First-principles data

With RPBE//r2SCAN+rVV10, we obtain for the etch step (*O)2SiF2 + HF(g) + HF(g) → (*O)SiF3 + *OH + HF(g) (HF breaking the Si-O back bond, with a second HF as the proton's relay; once the site has reacted with 1 HF) on amorphous SiO2 with 1.4 free OH per nm² (at the Si that starts bonded to F at 1.58, F at 1.58, O at 1.59 and O at 1.60 Å, whose 1.60 Å bond breaks, 1.45 nm² cell) (remark: r2SCAN+rVV10 missed its lab check on barriers; one patch of a glass that a learned potential made; one site of one small amorphous model; the surface is metastable, as it has a lower form) a transition-state energy (relative to the separated reactants) of 0.49 eV and a reverse barrier (from the adsorbed products) of 0.74 eV.